At the r2SCAN+rVV10//rev-vdW-DF2 level, AlH2Cl* dissociating to AlH2* + Cl* on Al/Cu-terminated θ-CuAl2(101) (remark: the same calculation in rev-vdW-DF2 missed its lab check) shows a forward activation barrier from the adsorbed reactant of 0.15 eV and an ETS − E(gas-phase reactant) of -1.58 eV. At the optB88-vdW//rev-vdW-DF2 level, the surface reaction SiH2Cl2* → SiH2Cl* + Cl* over CoSi(100) (Co/Si termination) at an acac coverage of 2.6 per nm² (1.56 nm² cell, acac: acetylacetonate) (remark: the same calculation in rev-vdW-DF2 missed its lab check on clean surfaces' barriers; it may split as it lands; the barrier may be too low, as DFT didn't follow the whole path) shows a forward activation barrier from the adsorbed reactant of 1.11 eV. According to optB88-vdW//rev-vdW-DF2, the reaction Ru(Me-amd)2(CO)2* → Ru(Me-amd)(CO)2* + Me-amd* on Ru(10-15) precovered with 5.9 CO per nm² (1.69 nm² cell, Me-amd: N,N'-dimethylacetamidinate) (remark: the same calculation in rev-vdW-DF2 missed its lab check on clean surfaces' barriers) has a forward activation barrier from the adsorbed reactant of 0.17 eV and a change in apparent activation energy relative to the clean surface, both measured from the gas phase of 0.70 eV. At the RPBE//rev-vdW-DF2 level, the reaction Rh(acac)(cod)* → Rh(CH3C(O)CHC(CH2)O)(cod)* + H* on Rh(211) precovered with 7.9 O per nm² (1.78 nm² cell, acac: acetylacetonate, cod: 1,5-cyclooctadiene) (remark: the surface itself rearranges; the reactant is unbound in this method, so this means little) shows a forward activation barrier from the adsorbed reactant of 1.65 eV. According to rev-vdW-DF2, the reaction CH2CH(CH)O* → CH2CHO* + CH* on Pt(111) (remark: this method missed its lab check) has a forward activation barrier from the adsorbed reactant of 0.52 eV. At the optB88-vdW//rev-vdW-DF2 level, the reaction WOCl4* → WCl4* + O* on Si-terminated tetragonal WSi2(112) precovered with 12.1 O per nm² (1.24 nm² cell) (remark: the same calculation in rev-vdW-DF2 missed its lab check on clean surfaces' barriers; the surface itself rearranges; it may split as it lands; the barrier may be far too high, as the path may not begin at the reactant's lowest pose; the layer rearranges into a higher form than its reference, and a lower one may exist; may include a further rebuilding of the surface) shows a forward activation barrier from the adsorbed reactant of 2.28 eV. At the optB88-vdW//rev-vdW-DF2 level, SiH3SiHSiH3* dissociation to SiH3SiH* and SiH3* on the mixed Ni/Si termination of NiSi(010) (b < a < c setting) (remark: the same calculation in rev-vdW-DF2 missed its lab check; the surface itself rearranges; an adsorbate has partly split) shows a forward activation barrier from the adsorbed reactant of 0.19 eV. According to RPBE//rev-vdW-DF2, the bond scission step CHCCHCC* → CCCHCC* + H* on the Al/Co-terminated (110) facet of CoAl decorated with Al adatoms at 14.3 nm⁻² (in-plane cell area 0.91 nm²) (remark: the surface itself rearranges) has a forward activation barrier from the adsorbed reactant of 1.74 eV, a reverse Ea relative to isolated adsorbed products of 1.91 eV and a change in apparent activation energy relative to the clean surface, both measured from the gas phase of 1.81 eV. According to RPBE//rev-vdW-DF2, the reaction Mo(C6H6)(CO)3* → Mo(CO)3* + C6H6* on Mo(110) precovered with 9.1 NH per nm² (1.75 nm² cell) (remark: the layer rearranges into a lower form than its reference; counts from the reactant's rearranged layer; the top may be too high, as its layer is in a higher form than the reactant's; only an estimate, as no saddle converged) has a forward activation barrier from the adsorbed reactant of 1.80 eV. At the optB88-vdW//rev-vdW-DF2 level, the elementary step IrF6* → IrF5* + F* on F-covered Ir(211) with 11.0 preadsorbed F atoms per nm² (in-plane cell area 1.09 nm²) (remark: the same calculation in rev-vdW-DF2 missed its lab check on clean surfaces' barriers; the layer rearranges into a higher form than its reference, and a lower one may exist; the barrier may be too high, as the path starts above the reactants' lowest state; a lower path, on which other bonds change too, may exist) shows a forward activation barrier from the adsorbed reactant of 1.01 eV. According to rev-vdW-DF2, Ni(CH2CHCH2)2* → Ni(CH2CHCH2)(CH2CHCH)* + H* on the Ni-terminated δ-Ni2Si(100) surface (b < a < c setting) with 13.4 Si/nm² preadsorbed (in-plane cell area 1.05 nm²) (remark: this method missed its lab check on clean surfaces' barriers; the surface itself rearranges) has a forward activation barrier from the adsorbed reactant of 1.28 eV and an ETS − E(gas-phase reactant) of -1.65 eV. According to r2SCAN+rVV10//rev-vdW-DF2, CH3CHCH* → CH2CHCH* + H* on Al/Cu-terminated η2-CuAl(001) (axes b < c < a) (remark: the same calculation in rev-vdW-DF2 missed its lab check) has a forward activation barrier from the adsorbed reactant of 1.17 eV.